reaction Ru(Me-amd)2(CO)2(g) + SiH4(g) → Ru(s) + SiH3N(C(CH3)(NCH3))(CH3)(g) + CH3NHCHCH2(g) + CH2NH(g) + 2 CO(g), Me-amd: N,N'-dimethylacetamidinate | RPBE//rev-vdW-DF2 (remark: this method missed its lab check, putting depositions too far uphill) | reaction energy from total electronic energies 1.95 eV | reaction Gibbs energy at 200 °C with all gaseous species at partial pressures of 1 bar -0.38 eV | reaction Gibbs energy at 300 °C with all gaseous species at partial pressures of 1 bar -0.84 eV | reaction Gibbs energy at 400 °C with all gaseous species at partial pressures of 1 bar -1.29 eV
deposition of solid Mo from gaseous MoO₂F₂ and H₂ by MoO₂F₂ + 3 H₂ → Mo + 2 H₂O + 2 HF, with all other species gaseous | optB88-vdW//rev-vdW-DF2 (remark: this method missed its lab check, putting depositions too far uphill) | reaction energy from total electronic energies 0.78 eV | reaction Gibbs energy at 200 °C with all gaseous species at partial pressures of 1 bar 1.12 eV | reaction Gibbs energy at 300 °C with all gaseous species at partial pressures of 1 bar 1.08 eV | reaction Gibbs energy at 400 °C with all gaseous species at partial pressures of 1 bar 1.06 eV